Relaxed structures from a DFT study of these cases:
- a Ge dangling bond (backed by two Ge and one Si) with added SH near the interface of SiO2 on relaxed Si0.25Ge0.75(001)
- a Ge dangling bond (backed by two Ge and one Si) near the interface of SiO2 on relaxed Si0.25Ge0.75(001)

They can include metastable forms and reference structures, such as a clean host or a free molecule. Learned potentials proposed many of the starting structures, and made any amorphous part.

A periodic cell (Ge70H4O72SSi66), relaxed in r2SCAN:
213
Lattice="11.2212 0 0 0 11.2212 0 0.0683 0.5976 30.4881" pbc="T T T"
O 10.394 5.559 0.067
O 11.185 0.308 0.35
Ge 6.709 1.202 0.477
Ge 1.587 7.234 0.492
O 5.61 9.401 0.472
O 3.653 11.125 0.477
Si 4.78 4.807 0.724
Si 6.67 6.367 0.738
Si 1.011 1.484 0.807
Si 10.118 10.371 0.812
Si 9.569 4.45 0.913
Si 5.945 8.393 1.721
Si 2.806 0.379 1.825
Ge 5.694 2.935 1.929
Ge 2.892 5.747 1.928
Ge 8.361 0.181 2.012
Ge 0.137 8.652 1.952
Ge 11.06 3.025 2.098
Ge 8.295 5.742 2.354
Ge 4.203 1.602 3.34
Ge 4.3 7.278 3.26
Ge 7.088 9.821 3.344
Ge 1.61 10.032 3.314
Ge 1.447 4.364 3.379
Ge 9.884 7.266 3.412
Ge 9.719 1.584 3.51
Ge 7 4.189 3.615
Ge 0.049 0.13 4.745
Si 2.928 8.62 4.747
Ge 5.611 11.3 4.699
Si 2.844 2.981 4.781
Ge 0.033 5.778 4.791
Ge 5.557 5.752 4.794
Si 8.508 8.602 4.835
Si 8.447 2.93 4.988
Ge 1.447 1.576 6.148
Ge 1.485 7.219 6.127
Ge 7.071 7.163 6.142
Ge 7.012 1.481 6.2
Si 4.178 4.362 6.185
Si 9.864 4.371 6.21
Si 4.245 9.966 6.161
Si 9.877 9.973 6.18
Ge 5.647 8.587 7.545
Ge 0.039 2.976 7.575
Ge 5.6 2.957 7.558
Ge 2.825 5.769 7.574
Ge 8.462 5.757 7.582
Ge 0.044 8.589 7.568
Ge 8.477 11.336 7.588
Ge 2.858 11.364 7.556
Ge 4.213 1.574 9.015
Ge 9.851 1.568 9
Ge 7.058 4.328 8.992
Ge 1.443 4.355 9.012
Ge 4.234 7.191 8.981
Ge 9.838 7.191 9.006
Ge 7.062 9.947 9.005
Ge 1.466 9.964 9.011
Si 2.851 2.99 10.404
Si 8.477 2.963 10.387
Ge 5.617 5.747 10.383
Ge 11.218 5.734 10.409
Si 2.868 8.577 10.399
Si 8.443 8.582 10.398
Ge 0.034 11.369 10.421
Ge 5.646 11.372 10.408
Si 9.814 9.956 11.746
Ge 1.47 1.606 11.803
Ge 7.09 1.594 11.794
Si 9.825 4.322 11.784
Si 4.218 4.362 11.773
Ge 1.457 7.15 11.761
Ge 7.037 7.176 11.773
Si 4.246 9.958 11.762
Ge 8.428 5.718 13.149
Ge 11.188 8.538 13.092
Ge 5.662 3.049 13.165
Ge 11.248 3.003 13.223
Ge 2.83 5.71 13.208
Ge 5.595 8.567 13.192
Ge 2.913 11.382 13.157
Ge 8.491 11.362 13.188
Ge 1.396 9.954 14.422
Ge 4.345 1.604 14.583
Ge 9.847 1.597 14.641
Ge 9.842 7.082 14.555
Ge 4.144 7.183 14.636
Ge 7.091 9.917 14.581
Ge 1.453 4.337 14.734
Ge 7.002 4.458 14.687
Si 8.515 8.523 15.928
Si 2.669 8.592 15.92
Si 8.433 3.02 15.99
Ge 0.089 11.342 15.959
Ge 5.762 11.363 16
Si 2.889 2.869 16.052
Ge 11.247 5.814 16.141
Ge 5.567 5.918 16.145
Ge 3.776 10.366 17.034
Si 2.047 0.855 17.132
Si 10.315 9.504 17.11
Si 7.22 1.549 17.339
Si 0.844 7.832 17.262
Si 4.269 4.298 17.39
Si 7.062 7.392 17.425
Ge 9.905 4.209 17.495
H 10.923 3.165 17.979
O 8.431 0.897 18.273
O 7.741 6.281 18.391
O 6.492 8.559 18.449
Si 5.559 2.67 18.548
O 3.301 5.083 18.509
H 3.976 10.01 18.503
O 9.889 9.924 18.649
O 1.871 0.799 18.793
O 1.039 7.713 18.913
O 4.374 1.615 18.989
Si 8.889 5.516 19.23
Si 9.014 11.079 19.371
Si 2.934 1.591 19.728
O 0.895 5.231 19.667
O 2.274 3.046 19.848
Si 2.383 4.629 19.769
O 9.952 6.629 19.767
O 6.249 3.181 19.922
Si 6.654 9.166 19.947
Si 0.331 6.719 19.979
O 7.708 10.385 20.04
O 9.985 0.614 20.448
O 8.165 4.851 20.528
O 5.211 9.696 20.491
Si 6.717 4.285 20.988
O 5.581 5.436 21.023
O 7.147 8.006 20.985
O 3.192 1.006 21.195
O 2.986 5.118 21.175
O 3.96 7.513 21.259
O 0.664 7.173 21.489
Si 4.226 5.982 21.703
Si 4.418 8.992 21.728
Si 10.564 11.466 21.927
O 10.06 9.949 22.146
O 3.127 9.83 22.195
O 0.951 11.461 22.191
O 6.849 3.53 22.395
Si 2.561 11.346 22.382
Si 6.939 7.983 22.595
O 5.538 8.771 22.909
O 9.886 1.239 23
O 6.905 6.466 23.139
Si 0.514 6.925 23.076
O 4.239 5.84 23.314
O 11.036 5.506 23.399
O 8.154 8.667 23.36
Si 9.666 9.155 23.486
O 10.769 8.025 23.737
O 3.111 0.637 23.817
O 1.948 7.01 23.798
Si 6.559 3.075 23.91
O 5.156 2.295 24.044
O 7.683 1.993 24.331
Si 9.296 1.966 24.313
O 9.783 3.483 24.271
Si 3.214 6.295 24.487
Si 10.12 4.997 24.629
Si 7.182 5.942 24.653
O 6.59 4.435 24.814
O 8.784 5.884 24.836
O 9.642 10.112 24.752
Si 4.097 1.391 24.865
O 2.78 4.982 25.308
O 3.925 7.361 25.465
O 9.801 1.262 25.684
O 3.178 2.405 25.72
O 6.53 7.022 25.68
O 4.854 11.611 25.909
O 10.937 5.057 26.015
Si 10.217 10.949 25.967
O 0.611 10.818 26.053
Si 3.182 3.864 26.394
Si 5.197 7.601 26.437
O 5.223 9.172 26.851
O 4.608 4.198 27.071
O 2.931 10.549 27.241
Si 4.547 10.622 27.177
O 9.596 10.333 27.331
Si 1.43 11.047 27.438
O 2.124 3.85 27.591
Si 10.677 5.021 27.599
O 1.276 1.376 27.82
O 5.061 6.709 27.781
O 9.172 5.521 27.948
O 10.899 3.521 28.203
Si 5.212 5.155 28.216
O 0.513 6.054 28.274
Si 1.154 2.863 28.398
O 6.757 4.697 28.36
O 0.682 10.18 28.594
O 5.068 11.197 28.625
Si 10.326 9.755 28.653
O 10.312 8.155 28.819
Si 8.028 5.376 29.08
Si 0.072 7.033 29.488
H 7.504 2.34 29.744
O 4.48 4.986 29.652
O 7.506 6.787 29.739
S 3.224 8.737 29.689
O 1.598 2.845 29.947
O 9.549 10.399 29.909
H 4.222 8.012 30.223
O 8.6 4.419 30.279
Si 5.157 11.37 30.265

A periodic cell (Ge70H4O72SSi66), relaxed in r2SCAN:
213
Lattice="11.2212 0 0 0 11.2212 0 0.0683 0.5976 30.4881" pbc="T T T"
O 10.429 5.544 0.082
O 11.158 0.326 0.337
Ge 6.686 1.212 0.485
Ge 1.596 7.25 0.512
O 5.551 9.411 0.498
O 3.609 11.108 0.457
Si 4.763 4.833 0.71
Si 6.653 6.377 0.728
Si 0.99 1.493 0.807
Si 10.094 10.389 0.803
Si 9.567 4.45 0.916
Si 5.916 8.386 1.721
Si 2.784 0.38 1.818
Ge 5.667 2.953 1.917
Ge 2.869 5.737 1.935
Ge 0.124 8.672 1.942
Ge 8.339 0.183 2.016
Ge 11.045 3.024 2.11
Ge 8.282 5.75 2.338
Ge 4.192 1.601 3.329
Ge 4.282 7.267 3.262
Ge 7.071 9.811 3.34
Ge 1.596 10.037 3.316
Ge 1.439 4.354 3.391
Ge 9.88 7.261 3.402
Ge 9.702 1.58 3.514
Ge 6.992 4.192 3.603
Ge 0.034 0.129 4.748
Si 2.914 8.617 4.744
Ge 5.598 11.296 4.692
Si 2.834 2.968 4.783
Ge 5.549 5.749 4.791
Ge 0.023 5.776 4.79
Si 8.501 8.599 4.827
Si 8.43 2.932 4.984
Ge 1.473 7.217 6.126
Ge 7.063 7.16 6.137
Ge 6.998 1.48 6.194
Ge 1.436 1.57 6.151
Si 4.169 4.357 6.18
Si 9.85 4.37 6.207
Si 4.233 9.964 6.156
Si 9.864 9.969 6.178
Ge 5.637 8.585 7.538
Ge 0.027 2.974 7.571
Ge 5.588 2.954 7.555
Ge 2.815 5.765 7.569
Ge 8.45 5.755 7.58
Ge 0.032 8.585 7.567
Ge 8.464 11.335 7.582
Ge 2.847 11.358 7.556
Ge 4.202 1.571 9.012
Ge 9.84 1.566 8.995
Ge 7.047 4.324 8.989
Ge 1.432 4.353 9.008
Ge 4.225 7.188 8.975
Ge 9.827 7.187 9.004
Ge 7.051 9.945 9
Ge 1.454 9.959 9.01
Si 2.84 2.987 10.399
Si 8.467 2.96 10.384
Ge 5.607 5.744 10.378
Ge 11.208 5.731 10.405
Si 2.859 8.573 10.395
Si 8.432 8.58 10.394
Ge 0.023 11.366 10.417
Ge 5.635 11.369 10.404
Si 9.804 9.953 11.741
Ge 1.46 1.603 11.798
Ge 7.08 1.591 11.79
Si 9.815 4.319 11.78
Si 4.208 4.359 11.768
Ge 1.448 7.146 11.757
Ge 7.027 7.173 11.768
Si 4.236 9.954 11.758
Ge 8.418 5.716 13.143
Ge 11.179 8.535 13.086
Ge 5.652 3.046 13.159
Ge 11.238 3 13.218
Ge 2.821 5.706 13.204
Ge 5.586 8.564 13.188
Ge 2.903 11.379 13.152
Ge 8.481 11.358 13.184
Ge 1.386 9.951 14.417
Ge 9.832 7.08 14.55
Ge 4.336 1.6 14.578
Ge 9.838 1.594 14.635
Ge 4.135 7.179 14.631
Ge 7.082 9.914 14.577
Ge 1.444 4.333 14.729
Ge 6.993 4.455 14.68
Si 8.507 8.52 15.925
Si 2.66 8.588 15.914
Si 2.881 2.865 16.047
Si 8.423 3.017 15.982
Ge 0.079 11.34 15.954
Ge 5.754 11.36 15.996
Ge 11.238 5.811 16.134
Ge 5.559 5.915 16.139
Ge 3.767 10.362 17.028
Si 2.038 0.851 17.126
Si 10.307 9.502 17.107
Si 7.213 1.547 17.334
Si 0.835 7.829 17.255
Si 4.263 4.294 17.383
Si 7.053 7.388 17.42
Ge 9.895 4.206 17.487
H 10.913 3.161 17.972
O 8.426 0.898 18.27
O 7.731 6.279 18.39
O 6.483 8.557 18.443
Si 5.551 2.665 18.542
O 3.295 5.079 18.501
H 3.966 10.006 18.497
O 9.884 9.926 18.647
O 1.863 0.795 18.788
O 1.031 7.707 18.905
O 4.367 1.608 18.98
Si 8.879 5.511 19.224
Si 9.008 11.08 19.367
Si 2.928 1.585 19.72
O 0.887 5.222 19.655
O 2.27 3.04 19.843
Si 2.376 4.623 19.759
O 9.944 6.621 19.763
O 6.237 3.174 19.92
Si 6.647 9.166 19.939
Si 0.324 6.71 19.969
O 7.699 10.386 20.033
O 9.973 0.614 20.45
O 8.157 4.843 20.522
O 5.203 9.695 20.485
Si 6.708 4.279 20.982
O 5.575 5.435 21.012
O 7.142 8.007 20.977
O 3.187 1.001 21.188
O 2.978 5.117 21.165
O 3.953 7.511 21.251
O 0.662 7.16 21.479
Si 4.219 5.979 21.691
Si 4.411 8.989 21.721
Si 10.556 11.464 21.927
O 10.06 9.944 22.141
O 3.119 9.826 22.191
O 0.945 11.462 22.187
O 6.835 3.528 22.392
Si 2.554 11.343 22.376
Si 6.934 7.984 22.587
O 5.531 8.768 22.902
O 9.881 1.232 23.006
O 6.907 6.465 23.127
Si 0.508 6.909 23.064
O 4.234 5.834 23.302
O 11.036 5.487 23.388
O 8.145 8.674 23.355
Si 9.664 9.146 23.477
O 10.754 8.003 23.721
O 3.104 0.634 23.81
O 1.939 7.002 23.792
Si 6.551 3.075 23.909
O 5.155 2.286 24.051
O 7.683 2.004 24.331
Si 9.295 1.959 24.323
O 9.808 3.467 24.305
Si 3.216 6.3 24.475
Si 10.127 4.992 24.63
Si 7.183 5.941 24.641
O 9.659 10.094 24.749
O 6.577 4.44 24.807
O 8.784 5.869 24.825
Si 4.082 1.389 24.864
O 2.8 5 25.325
O 3.93 7.388 25.429
O 9.782 1.24 25.693
O 3.158 2.412 25.703
O 6.54 7.033 25.664
O 4.821 11.607 25.919
O 10.948 5.092 26.012
Si 10.212 10.931 25.973
O 0.606 10.82 26.074
Si 3.189 3.861 26.395
Si 5.201 7.604 26.411
O 5.212 9.168 26.858
O 4.622 4.161 27.073
Si 4.531 10.617 27.19
O 9.579 10.302 27.326
O 2.915 10.513 27.271
Si 1.421 11.047 27.461
O 2.135 3.858 27.594
Si 10.689 5.045 27.597
O 5.031 6.688 27.733
O 1.295 1.383 27.829
O 9.186 5.547 27.951
O 10.908 3.54 28.189
Si 5.216 5.146 28.202
O 6.769 4.715 28.339
O 0.527 6.081 28.274
Si 1.159 2.873 28.4
O 0.651 10.196 28.61
O 5.058 11.2 28.63
H 2.878 7.999 28.673
Si 10.303 9.756 28.664
O 10.303 8.158 28.856
Si 8.031 5.394 29.073
Si 0.079 7.041 29.505
O 4.485 4.989 29.637
H 7.476 2.342 29.745
O 7.497 6.8 29.732
S 3.384 8.587 29.768
O 9.515 10.414 29.906
O 1.584 2.861 29.953
O 8.603 4.433 30.268
Si 5.134 11.381 30.27

A periodic cell (Ge70H4O72SSi66, charge +2), relaxed in r2SCAN:
213
Lattice="11.2212 0 0 0 11.2212 0 0.0683 0.5976 30.4881" pbc="T T T"
O 10.349 5.672 0.126
O 11.161 0.348 0.337
Si 6.584 6.394 0.401
Ge 6.789 1.227 0.499
Ge 1.615 7.236 0.493
O 3.665 11.105 0.495
Si 4.729 4.804 0.591
O 6.212 7.994 0.666
Si 0.966 1.54 0.797
Si 10.148 10.354 0.778
Si 9.468 4.601 0.955
Si 2.769 0.397 1.868
Ge 5.665 2.986 1.893
Ge 2.886 5.701 1.909
Ge 0.157 8.653 1.938
Ge 8.399 0.12 2.028
Ge 10.989 3.097 2.117
Ge 8.058 6.026 2.347
Si 6.186 8.047 2.346
Ge 4.209 1.623 3.333
Ge 1.62 10.009 3.322
Ge 1.443 4.353 3.399
Ge 4.256 7.114 3.415
Ge 9.902 7.311 3.425
Ge 9.721 1.584 3.521
Ge 7.123 9.904 3.485
Ge 7.002 4.234 3.571
Ge 0.063 0.116 4.757
Ge 5.585 0.137 4.77
Si 2.84 2.969 4.801
Ge 0.03 5.786 4.795
Si 2.925 8.611 4.791
Ge 5.545 5.659 4.926
Si 8.542 8.613 4.919
Si 8.439 2.957 4.963
Ge 7.016 1.53 6.228
Ge 1.448 1.565 6.165
Si 9.86 4.376 6.21
Ge 1.468 7.228 6.159
Ge 7.076 7.151 6.182
Si 4.242 9.964 6.192
Si 9.903 9.987 6.236
Si 4.15 4.304 6.271
Ge 5.593 2.94 7.632
Ge 0.033 2.976 7.58
Ge 8.471 5.749 7.614
Ge 2.804 5.767 7.608
Ge 0.05 8.593 7.622
Ge 5.646 8.587 7.576
Ge 2.848 11.358 7.591
Ge 8.479 11.36 7.606
Ge 9.857 1.576 9.021
Ge 1.428 4.347 9.036
Ge 7.059 4.329 9.026
Ge 4.229 7.187 9.002
Ge 9.841 7.184 9.037
Ge 7.067 9.954 9.018
Ge 4.21 1.547 9.06
Ge 1.472 9.96 9.054
Si 2.844 2.983 10.422
Si 8.479 2.961 10.41
Ge 5.616 5.75 10.406
Ge 11.216 5.727 10.437
Si 2.872 8.571 10.429
Si 8.441 8.582 10.412
Ge 0.033 11.373 10.444
Ge 5.648 11.356 10.442
Ge 1.47 1.603 11.825
Ge 7.093 1.589 11.812
Si 9.822 4.317 11.806
Si 4.217 4.355 11.784
Ge 1.46 7.14 11.781
Ge 7.037 7.181 11.79
Si 4.249 9.945 11.79
Si 9.813 9.951 11.758
Ge 11.187 8.531 13.1
Ge 5.663 3.046 13.174
Ge 11.246 3 13.239
Ge 2.832 5.701 13.222
Ge 8.424 5.716 13.159
Ge 5.596 8.56 13.215
Ge 2.914 11.377 13.171
Ge 8.492 11.356 13.2
Ge 1.394 9.946 14.426
Ge 4.347 1.599 14.589
Ge 9.845 1.592 14.649
Ge 9.841 7.076 14.562
Ge 4.145 7.173 14.648
Ge 7.093 9.913 14.592
Ge 1.454 4.332 14.743
Ge 7.001 4.457 14.694
Si 8.516 8.516 15.931
Si 2.671 8.585 15.92
Si 8.435 3.021 15.989
Ge 0.083 11.332 15.956
Ge 5.762 11.359 16.002
Si 2.89 2.864 16.051
Ge 11.248 5.808 16.144
Ge 5.567 5.91 16.151
Ge 3.776 10.36 17.029
Si 2.043 0.847 17.114
Si 10.315 9.495 17.112
Si 7.22 1.548 17.33
Si 0.847 7.827 17.259
Si 4.269 4.292 17.39
Si 7.064 7.383 17.425
Ge 9.914 4.199 17.495
H 10.934 3.151 17.965
O 8.438 0.887 18.243
O 7.75 6.271 18.381
O 6.49 8.548 18.443
Si 5.556 2.661 18.539
O 3.302 5.076 18.505
H 3.976 10.007 18.498
O 9.886 9.915 18.647
O 1.861 0.788 18.769
O 1.047 7.705 18.904
O 4.368 1.603 18.957
Si 8.898 5.51 19.225
Si 9.006 11.075 19.354
Si 2.929 1.578 19.698
O 0.899 5.222 19.662
O 2.268 3.03 19.828
Si 2.384 4.613 19.762
O 9.958 6.624 19.763
O 6.239 3.169 19.917
Si 6.652 9.165 19.937
Si 0.339 6.711 19.971
O 7.693 10.394 20.019
O 9.969 0.617 20.431
O 8.173 4.835 20.514
O 5.206 9.685 20.482
Si 6.721 4.278 20.97
O 5.595 5.439 21.01
O 7.16 8.013 20.98
O 3.191 0.975 21.156
O 2.998 5.085 21.171
O 3.949 7.494 21.224
O 0.68 7.168 21.478
Si 4.23 5.97 21.676
Si 4.407 8.968 21.705
Si 10.55 11.453 21.901
O 10.039 9.938 22.122
O 3.112 9.801 22.174
O 0.937 11.438 22.152
Si 2.543 11.316 22.329
O 6.853 3.528 22.381
Si 6.938 7.982 22.586
O 5.518 8.736 22.897
O 9.888 1.222 22.991
O 6.939 6.46 23.128
Si 0.522 6.925 23.061
O 4.248 5.848 23.294
O 11.076 5.492 23.397
O 8.13 8.688 23.377
Si 9.655 9.147 23.463
O 10.746 8.004 23.712
O 3.088 0.627 23.762
O 1.951 7.04 23.798
Si 6.563 3.072 23.889
O 5.15 2.305 24.031
O 7.677 1.982 24.315
Si 9.29 1.96 24.288
O 9.787 3.474 24.256
Si 3.219 6.303 24.455
Si 10.151 4.98 24.613
Si 7.222 5.927 24.631
O 9.678 10.101 24.737
Si 4.065 1.391 24.79
O 6.615 4.427 24.803
O 8.821 5.872 24.844
O 2.771 4.987 25.277
O 3.942 7.346 25.459
O 9.784 1.267 25.675
O 3.136 2.382 25.665
O 6.569 7 25.677
O 4.797 11.575 25.836
Si 10.218 10.961 25.942
O 10.982 5.016 26.003
O 0.617 10.871 26.053
Si 3.175 3.845 26.325
Si 5.228 7.556 26.41
O 5.25 9.134 26.86
O 4.626 4.138 26.98
Si 4.519 10.566 27.063
O 2.92 10.391 27.222
O 9.606 10.333 27.312
Si 1.453 11.019 27.422
O 2.164 3.843 27.571
Si 10.71 4.919 27.575
O 5.076 6.649 27.753
O 1.473 1.332 27.88
O 9.184 5.367 27.906
Si 5.192 5.082 28.145
O 10.948 3.413 28.163
O 0.491 5.95 28.341
Si 1.231 2.832 28.386
O 6.726 4.592 28.367
O 5.003 11.238 28.533
Si 10.338 9.738 28.615
O 0.692 10.169 28.581
O 10.348 8.132 28.759
H 2.884 8.884 28.82
Si 8.021 5.297 28.999
O 7.525 6.778 29.525
Si 0.074 7.019 29.474
O 4.409 4.886 29.561
H 7.523 2.191 29.663
O 9.573 10.363 29.893
O 1.629 2.867 29.955
S 3.499 8.683 29.995
Si 5.047 11.691 30.07
O 8.553 4.484 30.326

A periodic cell (Ge70H4O72SSi66, charge +1, net moment 1 μB), relaxed in r2SCAN:
213
Lattice="11.2212 0 0 0 11.2212 0 0.0683 0.5976 30.4881" pbc="T T T"
O 10.406 5.522 0.007
O 11.145 0.352 0.333
Ge 6.62 1.134 0.489
Si 6.718 6.294 0.526
Ge 1.545 7.218 0.474
O 3.511 11.114 0.497
Si 4.753 4.815 0.627
O 6.433 7.895 0.576
Si 0.97 1.516 0.827
Si 10.086 10.403 0.781
Si 9.574 4.422 0.863
Si 5.592 8.858 1.618
Si 2.724 0.392 1.873
Ge 5.64 2.949 1.889
Ge 2.866 5.74 1.899
Ge 0.097 8.669 1.924
Ge 8.339 0.225 2.005
Ge 11.038 3.059 2.121
Ge 8.263 5.76 2.243
Ge 4.233 7.367 3.18
Ge 4.15 1.651 3.333
Ge 6.995 9.918 3.315
Ge 1.535 10.043 3.324
Ge 1.419 4.399 3.382
Ge 9.818 7.285 3.351
Ge 9.677 1.625 3.502
Ge 6.966 4.237 3.54
Ge 5.568 0.155 4.715
Ge 5.522 5.827 4.723
Si 2.876 8.643 4.743
Ge 11.215 0.162 4.752
Si 2.802 3.016 4.791
Ge 11.2 5.822 4.771
Si 8.425 8.637 4.775
Si 8.39 2.986 4.965
Ge 1.411 1.598 6.143
Si 4.154 4.421 6.141
Ge 1.437 7.248 6.114
Ge 7.029 7.196 6.111
Si 4.206 10 6.14
Si 9.812 9.99 6.143
Ge 6.974 1.542 6.196
Si 9.822 4.404 6.187
Ge 5.609 8.617 7.536
Ge 2.824 0.165 7.559
Ge 5.562 3.016 7.556
Ge 11.221 3.003 7.569
Ge 2.792 5.8 7.565
Ge 8.421 5.791 7.571
Ge 11.214 8.621 7.558
Ge 8.436 11.365 7.576
Ge 4.185 1.605 9.001
Ge 9.82 1.587 8.987
Ge 1.417 4.376 8.998
Ge 7.029 4.361 8.989
Ge 4.203 7.216 8.969
Ge 9.806 7.213 8.996
Ge 1.429 9.983 9
Ge 7.03 9.971 8.993
Si 2.824 3.011 10.407
Si 8.448 2.982 10.389
Ge 5.588 5.775 10.391
Ge 11.194 5.757 10.409
Si 2.835 8.597 10.401
Si 8.414 8.604 10.4
Ge 5.619 11.399 10.41
Ge 11.227 11.392 10.424
Si 9.794 9.971 11.744
Ge 1.451 1.62 11.802
Ge 7.069 1.609 11.798
Si 9.807 4.334 11.78
Si 4.198 4.377 11.774
Ge 1.44 7.162 11.765
Ge 7.016 7.194 11.775
Si 4.223 9.972 11.757
Ge 11.171 8.553 13.101
Ge 11.231 3.015 13.23
Ge 5.643 3.063 13.179
Ge 2.814 5.72 13.223
Ge 8.409 5.728 13.152
Ge 5.574 8.582 13.2
Ge 2.897 11.396 13.164
Ge 8.475 11.373 13.199
Ge 1.389 9.963 14.429
Ge 4.335 1.606 14.595
Ge 9.831 7.083 14.554
Ge 4.139 7.186 14.65
Ge 7.08 9.917 14.587
Ge 9.842 1.601 14.651
Ge 1.444 4.337 14.745
Ge 6.994 4.465 14.699
Si 8.506 8.517 15.932
Si 2.663 8.598 15.925
Si 8.43 3.024 16.002
Ge 0.087 11.347 15.976
Ge 5.759 11.363 16.012
Si 2.883 2.867 16.071
Ge 11.233 5.812 16.145
Ge 5.566 5.921 16.168
Ge 3.776 10.363 17.049
Si 10.31 9.495 17.105
Si 2.047 0.853 17.162
Si 0.838 7.827 17.26
Si 7.233 1.539 17.352
Si 4.276 4.286 17.409
Ge 9.905 4.205 17.512
Si 7.075 7.385 17.454
H 10.933 3.159 17.968
O 8.457 0.89 18.271
O 7.755 6.271 18.415
O 3.318 5.064 18.534
O 6.523 8.562 18.471
H 3.988 9.995 18.514
Si 5.569 2.651 18.563
O 9.883 9.898 18.644
O 1.881 0.792 18.82
O 1.036 7.701 18.904
O 4.381 1.602 19.005
Si 8.897 5.503 19.264
Si 9.04 11.072 19.374
O 0.914 5.22 19.676
Si 2.949 1.576 19.762
Si 2.4 4.615 19.797
O 9.967 6.608 19.799
O 2.291 3.031 19.883
O 6.275 3.158 19.927
Si 0.35 6.708 19.988
Si 6.689 9.169 19.97
O 7.728 10.402 20.054
O 10.044 0.585 20.433
O 5.242 9.685 20.513
O 8.18 4.821 20.556
Si 6.729 4.25 21.011
O 5.604 5.411 21.027
O 7.202 8.014 21.004
O 3.218 0.988 21.226
O 3.004 5.111 21.198
O 4.004 7.492 21.271
O 0.715 7.179 21.483
Si 4.258 5.962 21.716
Si 4.457 8.968 21.748
Si 10.609 11.428 21.918
O 10.102 9.909 22.126
O 3.158 9.796 22.207
O 0.991 11.429 22.226
O 6.815 3.478 22.413
Si 2.604 11.311 22.414
Si 6.991 7.977 22.615
O 5.58 8.749 22.928
O 9.905 1.198 22.972
O 6.97 6.449 23.133
Si 0.57 6.913 23.068
O 4.287 5.813 23.327
O 11.105 5.483 23.367
O 8.197 8.67 23.396
Si 9.721 9.138 23.484
O 10.81 7.995 23.737
O 2.001 7.004 23.8
O 3.185 0.564 23.853
Si 6.588 3.038 23.946
O 5.198 2.253 24.168
O 9.789 3.47 24.17
Si 9.333 1.947 24.276
O 7.721 1.953 24.333
Si 3.252 6.263 24.492
Si 10.175 4.959 24.578
Si 7.257 5.92 24.645
O 9.761 10.115 24.736
O 6.666 4.415 24.822
O 8.861 5.87 24.822
Si 4.115 1.336 24.941
O 2.784 4.945 25.292
O 3.975 7.302 25.494
O 9.877 1.28 25.653
O 3.128 2.352 25.718
O 6.602 7.004 25.669
O 11.007 4.94 25.959
Si 10.289 10.97 25.958
O 0.681 10.857 26.107
O 4.826 11.585 26.06
Si 3.188 3.82 26.368
Si 5.265 7.535 26.444
O 5.257 9.099 26.903
O 4.643 4.12 26.993
O 9.627 10.356 27.307
Si 4.573 10.53 27.289
O 2.951 10.396 27.36
Si 10.724 4.923 27.536
Si 1.479 11.014 27.509
O 2.187 3.843 27.617
O 9.187 5.339 27.845
O 5.153 6.603 27.764
O 1.447 1.335 27.937
O 10.973 3.446 28.181
Si 5.246 5.037 28.168
O 0.49 6.035 28.203
O 6.765 4.489 28.332
Si 1.24 2.842 28.436
Si 10.31 9.752 28.639
O 0.672 10.155 28.631
O 10.282 8.145 28.785
H 2.874 8.782 28.759
O 5.065 10.985 28.803
Si 8.066 5.169 28.987
Si 11.27 7.012 29.415
O 4.468 4.887 29.586
O 7.561 6.598 29.592
H 7.336 2.213 29.686
S 3.455 8.551 29.945
O 9.527 10.403 29.89
O 1.614 2.894 30.003
O 8.67 4.288 30.23
Si 5.048 11.193 30.463
